Computed values

At the GW (G₀W₀@PBE) level, Pb2LaTaO6 (space group C2/m, no. 12) shows a computed E_g^dir of 2.483 eV.

According to HSE06@PBE, In3GaS4 (space group P3m1, no. 156) has a computed E_g^dir of 1.567 eV.

According to HSE06, HfZr2TiO8 (space group P-4m2, no. 115) has a computed E_g^dir of 3.790 eV.

According to HSE06@PBE, SiGeN2F2 (space group Cmmm, no. 65) (under an applied pressure of 1.5 GPa) has a computed E_g^dir of 3.176 eV.